According to HSE12s, LaFeGe (I41md) (remark: not the ground state) has a V/N of 24 Å^3/atom.